First-principles data

With DFT-PBEsol, we obtain for monoclinic F₆SeSr (C2/m) a calculated smallest direct gap of 4.590 eV. With evGW0@r2SCAN, we obtain for rhombohedral ordered Sc₀.₆Al₀.₄N (R-3m) a calculated smallest direct gap of 2.901 eV. With DFT-HSE06, we obtain for monoclinic CaCd₂Cs₂Te₄ (C2/m) a calculated smallest direct gap of 2.361 eV. With B1WC, we obtain for rhombohedral Mg₂NbO₆Y (R3) a calculated smallest direct gap of 5.298 eV.